First-principles data

La3Ta2N6 (I4/mmm), (101) surface, 11.9 Å film / BEEF-vdW (remark: doubtful: it includes the strain energy of another functional's geometry) / specific surface energy 1.22 J m⁻²
(100)-oriented Cd2SnGeP4 surface (I-4, tetragonal), 14.5 Å thin film / PBEsol / specific surface energy 0.73 J m⁻²
TaWSi (Ima2), (010) surface, 9.0 Å film / PET-MAD-S 1.6 (machine-learned potential) / specific surface energy 3.36 J m⁻²
(010)-oriented Ba2SrAg surface (Pnma, orthorhombic), 11.1 Å thin film / r2SCAN+rVV10 / specific surface energy 0.45 J m⁻²
(001)-oriented NbCoGe surface (Pnma, orthorhombic), 14.2 Å thin film / HSE06 (remark: doubtful: it includes the strain energy of another functional's geometry) / specific surface energy 3.08 J m⁻²
(100)-oriented NpOs2Si2 surface (I4/mmm, tetragonal), 6.2 Å thin film / PBEsol / specific surface energy 2.60 J m⁻²
(10-10)-oriented Nb4W3Mo2 surface (P-3m1, trigonal), 11.7 Å thin film / HSE06 (remark: doubtful: it includes the strain energy of another functional's geometry) / specific surface energy 3.36 J m⁻²
MgLa2Y (I-4m2), (100) surface, 9.9 Å film / HISS (remark: doubtful: it includes the strain energy of another functional's geometry) / specific surface energy 0.77 J m⁻²
(110)-oriented NaBaHgBi surface (F-43m, cubic), 8.5 Å thin film / PBEsol / specific surface energy 0.43 J m⁻²
(11-20)-oriented Hf4GaAsN2 surface (P-6m2, hexagonal), 8.2 Å thin film / r²SCAN / specific surface energy 1.83 J m⁻²
(100)-oriented Ti3Zr2C2N3 surface (C2/m, monoclinic), 9.0 Å thin film / r²SCAN / specific surface energy 3.72 J m⁻²
(100)-oriented PrPd2Si2 surface (I4/mmm, tetragonal), 4.1 Å thin film / PBEsol+SOC (remark: not the ground state) / specific surface energy 1.57 J m⁻²
InAl4Sb5 (I-4m2), (100) surface, 8.8 Å film / WC (remark: doubtful: it includes the strain energy of another functional's geometry) / specific surface energy 0.61 J m⁻²
(100)-oriented Zr3SiO surface (Cmcm, orthorhombic), 3.5 Å thin film / r²SCAN / specific surface energy 1.81 J m⁻²
(010)-oriented BaSr4O5 surface (C2/m, monoclinic), 7.3 Å thin film / LDA (remark: doubtful: it includes the strain energy of another functional's geometry) / specific surface energy 1.14 J m⁻²
(101)-oriented Nb8Ru surface (I4/mmm, tetragonal), 6.1 Å thin film / r2SCAN+SOC (remark: doubtful: it includes the strain energy of another functional's geometry) / specific surface energy 2.71 J m⁻²
Y4AgAl3 (P4/mmm), (110) surface, 10.0 Å film / PBEsol / specific surface energy 1.20 J m⁻²
(101)-oriented NaAlH4 surface (I41/a, tetragonal), 9.0 Å thin film / PBEsol / specific surface energy 0.25 J m⁻²
(110)-oriented ScHfP2 surface (I41/amd, tetragonal), 3.7 Å thin film / LDA (remark: doubtful: it includes the strain energy of another functional's geometry) / specific surface energy 1.77 J m⁻²
(001)-oriented Nb2Sn surface (I4/mmm, tetragonal), 13.6 Å thin film / r2SCAN+SOC / specific surface energy 3.25 J m⁻²
(010)-oriented Ti3Ru surface (Immm, orthorhombic), 8.9 Å thin film / r2SCAN+rVV10 / specific surface energy 2.43 J m⁻²
(100)-oriented NaMg2InSe4 surface (I-42m, tetragonal), 15.6 Å thin film / r²SCAN / specific surface energy 0.63 J m⁻²
(11-20)-oriented V2Ru3Ge2 surface (R3m, rhombohedral), 8.3 Å thin film / r2SCAN+SOC (remark: doubtful: it includes the strain energy of another functional's geometry) / specific surface energy 2.25 J m⁻²
(110)-oriented Zn2PAt surface (I-42d, tetragonal), 8.5 Å thin film / HSE06 / specific surface energy 0.34 J m⁻²